Computed values

rhombohedral CaPdC2O6 (space group R-3) / DFT (r2SCAN) / Néel point 27 K / magnetic ordering temperature in the mean-field approximation 45 K / Weiss temperature θ_W 42 K / total magnon bandwidth W_mag 17 meV / maximum spin-wave velocity 1.0 km s⁻¹ / lowest spin-wave speed c_min 0.27 km s⁻¹